{"compound": "near-interface O vacancy with 2 N substituted for 2 O beside it, for amorphous HfO2 on amorphous In2O3", "system": "2.0 Å into the a-HfO2 from interface 1", "method": "TASK", "remark": "one site in one model; shallow levels aren't counted; the defect moves or rebonds away from this site; a nearby site is lower; a lower state of another sort isn't counted; includes a wider rearrangement of the stack; a more oxidized form may be more stable", "stable defect charge at E_F − E_V = 0, with E_V that of a-In2O3 [e]": 6}